Calculated properties

[DFT (r2SCAN)] NaTl₂BiF₆ (space group Fm-3m): cell volume per atom = 17.9 Å³/atom